Simulation summary

[r2SCAN meta-GGA] amorphous InGaZnO_x (In/Ga/Zn molar ratio 2/1/2), O atom (bonded to 1 In, 1 Ga and 1 Zn; 3.16 Å from the defect) at an O vacancy holding one H (charge -1; as H on metal; the missing O was bonded to 2 In and 2 Zn; nearest metals In at 2.0 Å, Zn at 2.0 Å, In at 2.1 Å, Zn at 2.3 Å and Ga at 3.4 Å) (remark: not checked against measurements; a learned potential made the glass; it may ionize in a larger cell; metals trap two of the electrons, and in HSE06 such forms are almost never as stable as charge +1; without the cell's charged background, about 0.2 eV higher per unit of positive charge; with the core hole its sign may differ): initial-state ΔBE(O 1s) vs. the O mean in the defect-free film = -0.55 eV, initial-state ΔBE(O 1s) vs. the same atom without the defect = -0.11 eV
[r2SCAN meta-GGA] indium zinc oxide (amorphous, 5 In per 1 Zn), O atom (bonded to 3 In and 1 Zn; 2.99 Å from the defect) at interstitial H (charge -1; as H on metal; nearest metals In at 1.9 Å, In at 1.9 Å, In at 3.2 Å, In at 3.2 Å and In at 3.5 Å) (remark: not checked against measurements; a learned potential made the glass; usually not the lowest form at this charge; includes a lasting rearrangement of the glass; without the cell's charged background, about 0.2 eV higher per unit of positive charge; with the core hole its sign may differ): initial-state ΔBE(O 1s) vs. the O mean in the defect-free film = 0.15 eV, initial-state ΔBE(O 1s) vs. the same atom without the defect = 0.20 eV
[r2SCAN meta-GGA] Ga2O3 in the amorphous state, O atom (bonded to 3 Ga; 2.68 Å from the defect) at interstitial H (charge -1; as H on metal; nearest metals Ga at 1.6 Å, Ga at 2.0 Å, Ga at 2.7 Å, Ga at 2.9 Å and Ga at 2.9 Å) (remark: not checked against measurements; a learned potential made the glass; usually not the lowest form at this charge; without the cell's charged background, about 0.2 eV higher per unit of positive charge; with the core hole its sign may differ): initial-state ΔBE(O 1s) vs. the O mean in the defect-free film = -0.66 eV, initial-state ΔBE(O 1s) vs. the same atom without the defect = -0.03 eV
[r2SCAN meta-GGA] amorphous In-Ga-Zn oxide (In:Ga:Zn = 1:1:4), O atom (bonded to 1 In, 1 Ga and 2 Zn; 3.50 Å from the defect) at an O vacancy with one H 3.6 Å away (charge -1; as H on metal; the missing O was bonded to 2 In and 2 Zn; the metals nearest to the vacant site are In at 1.8 Å, In at 2.1 Å, Zn at 2.3 Å, Zn at 2.4 Å and In at 3.5 Å) (remark: not checked against measurements; a learned potential made the glass; it may ionize in a larger cell; metals trap two of the electrons, and in HSE06 such forms are almost never as stable as charge +1; without the cell's charged background, about 0.2 eV higher per unit of positive charge; with the core hole its sign may differ): initial-state ΔBE(O 1s) vs. the O mean in the defect-free film = 0.18 eV, initial-state ΔBE(O 1s) vs. the same atom without the defect = 0.09 eV
[r2SCAN meta-GGA] amorphous InGaZnO_x (In/Ga/Zn molar ratio 5/1/6), O atom (bonded to 3 In; 2.68 Å from the defect) at an O vacancy holding one H (charge +1; as H on metal; the missing O was bonded to 3 In and 1 Ga; nearest metals Ga at 1.7 Å, In at 2.4 Å, In at 2.4 Å, In at 2.8 Å and Zn at 3.5 Å) (remark: not checked against measurements; a learned potential made the glass; without the cell's charged background, about 0.2 eV higher per unit of positive charge; with the core hole its sign may differ): initial-state ΔBE(O 1s) vs. the O mean in the defect-free film = -0.39 eV, initial-state ΔBE(O 1s) vs. the same atom without the defect = 0.23 eV
[r2SCAN meta-GGA] gallium zinc oxide (amorphous, 2 Ga per 1 Zn), O atom (bonded to 2 Ga and 1 Zn; 3.21 Å from the defect) at an O vacancy (charge 0; the missing O was bonded to 2 Ga and 1 Zn; nearest metals Ga at 1.4 Å, Ga at 1.6 Å, Zn at 2.4 Å, Ga at 3.1 Å and Ga at 3.3 Å) (remark: not checked against measurements; a learned potential made the glass; with the core hole its sign may differ): initial-state ΔBE(O 1s) vs. the O mean in the defect-free film = -0.23 eV, initial-state ΔBE(O 1s) vs. the same atom without the defect = -0.35 eV
[r2SCAN meta-GGA] amorphous InGaZnO_x (In/Ga/Zn molar ratio 1/3/2), O atom (bonded to 1 In, 2 Ga and 1 Zn; 3.97 Å from the defect) at interstitial H (charge -1; as a hydroxyl; nearest metals Zn at 2.4 Å, Ga at 2.4 Å, In at 2.7 Å, Zn at 2.8 Å and Zn at 2.8 Å) (remark: not checked against measurements; a learned potential made the glass; metals trap two of the electrons, and in HSE06 such forms are almost never as stable as charge +1; without the cell's charged background, about 0.2 eV higher per unit of positive charge; with the core hole its sign may differ): initial-state ΔBE(O 1s) vs. the O mean in the defect-free film = 0.28 eV, initial-state ΔBE(O 1s) vs. the same atom without the defect = 0.14 eV
[r2SCAN meta-GGA] amorphous InGaZnO_x (In/Ga/Zn molar ratio 2/3/1), O atom (bonded to 1 In, 1 Ga and 1 Zn; 3.18 Å from the defect) at interstitial H (charge -1; as H on metal; nearest metals Ga at 1.7 Å, Zn at 1.7 Å, Ga at 2.5 Å, In at 3.5 Å and In at 3.6 Å) (remark: not checked against measurements; a learned potential made the glass; usually not the lowest form at this charge; includes a lasting rearrangement of the glass; without the cell's charged background, about 0.2 eV higher per unit of positive charge; with the core hole its sign may differ): initial-state ΔBE(O 1s) vs. the O mean in the defect-free film = 0.02 eV, initial-state ΔBE(O 1s) vs. the same atom without the defect = 0.08 eV
[r2SCAN meta-GGA] amorphous InGaZnO_x (In/Ga/Zn molar ratio 3/2/1), O atom (bonded to 3 In; 3.93 Å from the defect) at an O vacancy with one H 2.0 Å away (charge -1; as H on metal; the missing O was bonded to 3 In and 1 Ga; the metals nearest to the vacant site are Ga at 1.8 Å, In at 1.8 Å, In at 2.2 Å, In at 2.4 Å and Ga at 3.8 Å) (remark: not checked against measurements; a learned potential made the glass; it may ionize in a larger cell; metals trap two of the electrons, and in HSE06 such forms are almost never as stable as charge +1; without the cell's charged background, about 0.2 eV higher per unit of positive charge; with the core hole its sign may differ): initial-state ΔBE(O 1s) vs. the O mean in the defect-free film = -0.72 eV, initial-state ΔBE(O 1s) vs. the same atom without the defect = -0.08 eV
[r2SCAN meta-GGA] amorphous Ga-Zn oxide (Ga:Zn = 5:1), O atom (bonded to 3 Ga; 3.46 Å from the defect) at interstitial H (charge +1; as a hydroxyl; nearest metals Ga at 2.4 Å, Ga at 2.5 Å, Ga at 2.5 Å, Zn at 3.0 Å and Ga at 3.1 Å) (remark: not checked against measurements; a learned potential made the glass; without the cell's charged background, about 0.2 eV higher per unit of positive charge; with the core hole its sign may differ): initial-state ΔBE(O 1s) vs. the O mean in the defect-free film = 0.24 eV, initial-state ΔBE(O 1s) vs. the same atom without the defect = 0.55 eV
[r2SCAN meta-GGA] amorphous InGaZnO_x (In/Ga/Zn molar ratio 3/1/1), O atom (bonded to 3 In; 3.10 Å from the defect) at an O vacancy (charge +2; the missing O was bonded to 2 In and 2 Zn; nearest metals Zn at 2.2 Å, In at 2.5 Å, Zn at 2.6 Å, In at 2.7 Å and Zn at 3.6 Å) (remark: not checked against measurements; a learned potential made the glass; without the cell's charged background, about 0.2 eV higher per unit of positive charge; with the core hole its sign may differ): initial-state ΔBE(O 1s) vs. the O mean in the defect-free film = 0.01 eV, initial-state ΔBE(O 1s) vs. the same atom without the defect = 0.35 eV
[r2SCAN meta-GGA] amorphous InGaZnO_x (In/Ga/Zn molar ratio 2/1/3), O atom (of a hydroxyl; neighbours Zn at 2.05 Å (which has 4 O), Zn at 2.13 Å (4 O), In at 2.29 Å (6 O); H at 0.967 Å; 0.97 Å from the defect) at interstitial H (charge -1; as a hydroxyl; nearest metals Zn at 2.5 Å, Zn at 2.6 Å, In at 2.8 Å, Ga at 3.0 Å and In at 3.2 Å) (remark: not checked against measurements; a learned potential made the glass; it may ionize in a larger cell; metals trap two of the electrons, and in HSE06 such forms are almost never as stable as charge +1; includes a lasting rearrangement of the glass; without the cell's charged background, about 0.2 eV higher per unit of positive charge; with the core hole its sign may differ): initial-state ΔBE(O 1s) vs. the O mean in the defect-free film = 0.95 eV, initial-state ΔBE(O 1s) vs. the same atom without the defect = 1.20 eV
[r2SCAN meta-GGA] indium zinc oxide (amorphous, 1 In per 2 Zn), O atom (bonded to 4 Zn; 3.46 Å from the defect) at interstitial H (charge -1; as a hydroxyl; nearest metals Zn at 2.5 Å, Zn at 2.6 Å, Zn at 2.6 Å, In at 2.7 Å and In at 2.7 Å) (remark: not checked against measurements; a learned potential made the glass; it may ionize in a larger cell; metals trap two of the electrons, and in HSE06 such forms are almost never as stable as charge +1; includes a lasting rearrangement of the glass; without the cell's charged background, about 0.2 eV higher per unit of positive charge; with the core hole its sign may differ): initial-state ΔBE(O 1s) vs. the O mean in the defect-free film = 0.28 eV, initial-state ΔBE(O 1s) vs. the same atom without the defect = 0.23 eV
[r2SCAN meta-GGA] amorphous In-Ga-Zn oxide (In:Ga:Zn = 4:2:3), O atom (bonded to 1 In, 1 Ga and 1 Zn; 3.72 Å from the defect) at an O vacancy with one H 2.2 Å away (charge -1; as H on metal; the missing O was bonded to 1 In, 1 Ga and 2 Zn; the metals nearest to the vacant site are Zn at 1.4 Å, Ga at 1.5 Å, Zn at 2.0 Å, In at 2.4 Å and Zn at 3.4 Å) (remark: not checked against measurements; a learned potential made the glass; it may ionize in a larger cell; metals trap two of the electrons, and in HSE06 such forms are almost never as stable as charge +1; without the cell's charged background, about 0.2 eV higher per unit of positive charge; with the core hole its sign may differ): initial-state ΔBE(O 1s) vs. the O mean in the defect-free film = 0.29 eV, initial-state ΔBE(O 1s) vs. the same atom without the defect = -0.01 eV
[r2SCAN meta-GGA] gallium zinc oxide (amorphous, 1 Ga per 1 Zn), O atom (bonded to 3 Ga; 3.47 Å from the defect) at interstitial H (charge -1; as a hydroxyl; nearest metals Ga at 2.3 Å, Zn at 2.4 Å, Zn at 2.6 Å, Zn at 2.7 Å and Zn at 2.9 Å) (remark: not checked against measurements; a learned potential made the glass; metals trap two of the electrons; without the cell's charged background, about 0.2 eV higher per unit of positive charge; with the core hole its sign may differ): initial-state ΔBE(O 1s) vs. the O mean in the defect-free film = -0.19 eV, initial-state ΔBE(O 1s) vs. the same atom without the defect = -0.33 eV
[r2SCAN meta-GGA] amorphous In-Zn oxide (In:Zn = 2:1), O atom (bonded to 2 In and 2 Zn; 3.94 Å from the defect) at interstitial H (charge +1; as a hydroxyl; nearest metals In at 2.5 Å, In at 2.6 Å, Zn at 2.7 Å, In at 2.8 Å and Zn at 2.9 Å) (remark: not checked against measurements; a learned potential made the glass; without the cell's charged background, about 0.2 eV higher per unit of positive charge; with the core hole its sign may differ): initial-state ΔBE(O 1s) vs. the O mean in the defect-free film = 0.35 eV, initial-state ΔBE(O 1s) vs. the same atom without the defect = 0.05 eV
[r2SCAN meta-GGA] gallium zinc oxide (amorphous, 1 Ga per 2 Zn), O atom (bonded to 1 Ga and 3 Zn; 3.97 Å from the defect) at interstitial H (charge +1; as a hydroxyl; nearest metals Zn at 2.3 Å, Zn at 2.5 Å, Ga at 2.6 Å, Zn at 2.8 Å and Ga at 2.9 Å) (remark: not checked against measurements; a learned potential made the glass; includes a lasting rearrangement of the glass; without the cell's charged background, about 0.2 eV higher per unit of positive charge; with the core hole its sign may differ): initial-state ΔBE(O 1s) vs. the O mean in the defect-free film = 0.46 eV, initial-state ΔBE(O 1s) vs. the same atom without the defect = 0.37 eV
[r2SCAN meta-GGA] amorphous InGaZnO_x (In/Ga/Zn molar ratio 10/1/1), O atom (bonded to 3 In and 1 Zn; 2.88 Å from the defect) at interstitial H (charge -1; as H on metal; nearest metals In at 1.7 Å, Zn at 2.2 Å, Ga at 3.0 Å, In at 3.1 Å and In at 3.5 Å) (remark: not checked against measurements; a learned potential made the glass; usually not the lowest form at this charge; includes a lasting rearrangement of the glass; without the cell's charged background, about 0.2 eV higher per unit of positive charge; with the core hole its sign may differ): initial-state ΔBE(O 1s) vs. the O mean in the defect-free film = 0.00 eV, initial-state ΔBE(O 1s) vs. the same atom without the defect = -0.07 eV
[r2SCAN meta-GGA] amorphous InGaZnO_x (In/Ga/Zn molar ratio 1/3/6), O atom (bonded to 1 In, 1 Ga and 2 Zn; to 1 In, 1 Ga and 1 Zn without the defect; 3.65 Å from the defect) at an O vacancy with one H 3.6 Å away (charge -1; as H on metal; the missing O was bonded to 4 Zn; the metals nearest to the vacant site are Zn at 1.6 Å, In at 1.6 Å, Zn at 1.9 Å, Zn at 3.3 Å and Zn at 3.5 Å) (remark: not checked against measurements; a learned potential made the glass; metals trap two of the electrons, and in HSE06 such forms are almost never as stable as charge +1; without the cell's charged background, about 0.2 eV higher per unit of positive charge; with the core hole its sign may differ): initial-state ΔBE(O 1s) vs. the O mean in the defect-free film = -0.24 eV, initial-state ΔBE(O 1s) vs. the same atom without the defect = 0.12 eV
[r2SCAN meta-GGA] amorphous In-Ga oxide (In:Ga = 3:1), O atom (bonded to 4 In; 3.98 Å from the defect) at interstitial H (charge +1; as a hydroxyl; nearest metals In at 2.6 Å, Ga at 2.6 Å, Ga at 2.7 Å, In at 2.9 Å and In at 2.9 Å) (remark: not checked against measurements; a learned potential made the glass; without the cell's charged background, about 0.2 eV higher per unit of positive charge; with the core hole its sign may differ): initial-state ΔBE(O 1s) vs. the O mean in the defect-free film = 0.71 eV, initial-state ΔBE(O 1s) vs. the same atom without the defect = 0.26 eV
[r2SCAN meta-GGA] amorphous InGaZnO_x (In/Ga/Zn molar ratio 1/2/1), O atom (bonded to 2 Ga and 2 Zn; 2.50 Å from the defect) at an O vacancy (charge 0; the missing O was bonded to 2 Ga and 1 Zn; nearest metals Zn at 1.6 Å, Ga at 1.7 Å, Ga at 2.3 Å, Ga at 2.8 Å and Zn at 3.7 Å) (remark: not checked against measurements; a learned potential made the glass; with the core hole its sign may differ): initial-state ΔBE(O 1s) vs. the O mean in the defect-free film = 0.36 eV, initial-state ΔBE(O 1s) vs. the same atom without the defect = 0.36 eV
[r2SCAN meta-GGA] amorphous InGaZnO_x (In/Ga/Zn molar ratio 5/1/3), O atom (bonded to 4 In; 3.51 Å from the defect) at an O vacancy holding one H (charge +1; as H on metal; the missing O was bonded to 4 In; nearest metals In at 2.0 Å, In at 2.0 Å, In at 2.3 Å, In at 3.6 Å and In at 3.6 Å) (remark: not checked against measurements; a learned potential made the glass; without the cell's charged background, about 0.2 eV higher per unit of positive charge; with the core hole its sign may differ): initial-state ΔBE(O 1s) vs. the O mean in the defect-free film = -0.30 eV, initial-state ΔBE(O 1s) vs. the same atom without the defect = 0.18 eV
[r2SCAN meta-GGA] indium zinc oxide (amorphous, 1 In per 3 Zn), O atom (bonded to 3 In; 3.33 Å from the defect) at an O vacancy holding two H (charge 0; as two H on metals; the missing O was bonded to 3 In and 1 Zn; nearest metals In at 1.7 Å, Zn at 2.3 Å, In at 2.4 Å, In at 2.7 Å and In at 3.6 Å) (remark: not checked against measurements; a learned potential made the glass; with the core hole its sign may differ): initial-state ΔBE(O 1s) vs. the O mean in the defect-free film = -0.46 eV, initial-state ΔBE(O 1s) vs. the same atom without the defect = 0.06 eV
[r2SCAN meta-GGA] amorphous InGaZnO4 generated with a cooling rate of 3 K/ps, O atom (bonded to 1 In, 1 Ga and 2 Zn; 2.81 Å from the defect) at an O vacancy (charge +2; the missing O was bonded to 1 Ga and 2 Zn; nearest metals Zn at 2.2 Å, Ga at 2.7 Å, Zn at 2.8 Å, Zn at 3.0 Å and Ga at 3.5 Å) (remark: not checked against measurements; a learned potential made the glass; includes a lasting rearrangement of the glass; without the cell's charged background, about 0.2 eV higher per unit of positive charge; with the core hole its sign may differ): initial-state ΔBE(O 1s) vs. the O mean in the defect-free film = -0.07 eV, initial-state ΔBE(O 1s) vs. the same atom without the defect = -0.34 eV
[r2SCAN meta-GGA] amorphous In2O3, O atom (bonded to 3 In; 2.79 Å from the defect) at interstitial H (charge +1; as a hydroxyl; nearest metals In at 2.7 Å, In at 2.7 Å, In at 2.7 Å, In at 3.2 Å and In at 3.8 Å) (remark: not checked against measurements; a learned potential made the glass; the structure isn't a minimum in HSE06; without the cell's charged background, about 0.2 eV higher per unit of positive charge; with the core hole its sign may differ): initial-state ΔBE(O 1s) vs. the O mean in the defect-free film = 0.32 eV, initial-state ΔBE(O 1s) vs. the same atom without the defect = 0.15 eV
[r2SCAN meta-GGA] amorphous InGaZnO_x (In/Ga/Zn molar ratio 3/1/2), O atom (bonded to 1 In and 2 Ga; 2.67 Å from the defect) at an O vacancy holding two H (charge 0; as two H on metals; the missing O was bonded to 1 In and 2 Zn; nearest metals Zn at 2.0 Å, In at 2.0 Å, Zn at 2.3 Å, In at 3.2 Å and Ga at 3.5 Å) (remark: not checked against measurements; a learned potential made the glass; with the core hole its sign may differ): initial-state ΔBE(O 1s) vs. the O mean in the defect-free film = 0.01 eV, initial-state ΔBE(O 1s) vs. the same atom without the defect = -0.14 eV
[r2SCAN meta-GGA] amorphous In-Ga-Zn oxide (In:Ga:Zn = 1:4:1), O atom (bonded to 3 Ga; 3.65 Å from the defect) (the lower in shift of 2 such) at an O vacancy holding two H (charge +2; as one H on metal and a hydroxyl; the missing O was bonded to 2 Ga and 1 Zn; nearest metals Ga at 1.9 Å, Ga at 2.2 Å, Zn at 2.6 Å, Ga at 3.0 Å and Ga at 3.6 Å) (remark: not checked against measurements; a learned potential made the glass; without the cell's charged background, about 0.2 eV higher per unit of positive charge; with the core hole its sign may differ): initial-state ΔBE(O 1s) vs. the O mean in the defect-free film = 0.09 eV, initial-state ΔBE(O 1s) vs. the same atom without the defect = 0.16 eV
[r2SCAN meta-GGA] amorphous InGaZnO_x (In/Ga/Zn molar ratio 4/1/1), O atom (bonded to 4 In; 3.83 Å from the defect) at interstitial H (charge -1; as a hydroxyl; nearest metals In at 2.4 Å, Ga at 2.5 Å, In at 2.5 Å, In at 2.6 Å and Zn at 2.7 Å) (remark: not checked against measurements; a learned potential made the glass; it may ionize in a larger cell; metals trap two of the electrons, and in HSE06 such forms are almost never as stable as charge +1; includes a lasting rearrangement of the glass; without the cell's charged background, about 0.2 eV higher per unit of positive charge; with the core hole its sign may differ): initial-state ΔBE(O 1s) vs. the O mean in the defect-free film = 0.18 eV, initial-state ΔBE(O 1s) vs. the same atom without the defect = 0.01 eV
[r2SCAN meta-GGA] indium gallium oxide (amorphous, 2 In per 1 Ga), O atom (bonded to 4 In; to 3 In without the defect; 3.23 Å from the defect) at an O vacancy with one H 4.1 Å away (charge -1; as H on metal; the missing O was bonded to 1 In and 2 Ga; the metals nearest to the vacant site are In at 1.6 Å, In at 1.6 Å, In at 2.9 Å, In at 3.2 Å and Ga at 3.5 Å) (remark: not checked against measurements; a learned potential made the glass; metals trap two of the electrons, and in HSE06 such forms are almost never as stable as charge +1; without the cell's charged background, about 0.2 eV higher per unit of positive charge; with the core hole its sign may differ): initial-state ΔBE(O 1s) vs. the O mean in the defect-free film = -0.09 eV, initial-state ΔBE(O 1s) vs. the same atom without the defect = -0.27 eV
[r2SCAN meta-GGA] indium gallium oxide (amorphous, 1 In per 2 Ga), O atom (bonded to 3 Ga; 3.62 Å from the defect) at an O vacancy holding one H (charge -1; as H on metal; the missing O was bonded to 1 In and 2 Ga; nearest metals Ga at 1.8 Å, In at 2.1 Å, Ga at 2.4 Å, In at 3.0 Å and Ga at 3.6 Å) (remark: not checked against measurements; a learned potential made the glass; it may ionize in a larger cell; metals trap two of the electrons, and in HSE06 such forms are almost never as stable as charge +1; without the cell's charged background, about 0.2 eV higher per unit of positive charge; with the core hole its sign may differ): initial-state ΔBE(O 1s) vs. the O mean in the defect-free film = 0.30 eV, initial-state ΔBE(O 1s) vs. the same atom without the defect = -0.25 eV
[r2SCAN meta-GGA] indium zinc oxide (amorphous, 1 In per 1 Zn), O atom (bonded to 2 In and 2 Zn; 3.45 Å from the defect) at an O vacancy (charge +2; the missing O was bonded to 4 In; nearest metals In at 2.3 Å, In at 2.5 Å, In at 2.7 Å, In at 2.8 Å and Zn at 3.1 Å) (remark: not checked against measurements; a learned potential made the glass; includes a lasting rearrangement of the glass; without the cell's charged background, about 0.2 eV higher per unit of positive charge; with the core hole its sign may differ): initial-state ΔBE(O 1s) vs. the O mean in the defect-free film = 0.30 eV, initial-state ΔBE(O 1s) vs. the same atom without the defect = 0.03 eV
[r2SCAN meta-GGA] indium gallium oxide (amorphous, 1 In per 1 Ga), O atom (neighbours In at 2.09 Å (which has 6 O), In at 2.18 Å (5 O), In at 2.23 Å (6 O); 3.17 Å from the defect) at an O vacancy holding one H (charge -1; as H on metal; the missing O was bonded to 2 In and 1 Ga; nearest metals Ga at 1.9 Å, In at 2.3 Å, In at 2.5 Å, In at 3.6 Å and Ga at 3.7 Å) (remark: not checked against measurements; a learned potential made the glass; it may ionize in a larger cell; metals trap two of the electrons, and in HSE06 such forms are almost never as stable as charge +1; without the cell's charged background, about 0.2 eV higher per unit of positive charge; with the core hole its sign may differ): initial-state ΔBE(O 1s) vs. the O mean in the defect-free film = -0.95 eV, initial-state ΔBE(O 1s) vs. the same atom without the defect = -0.67 eV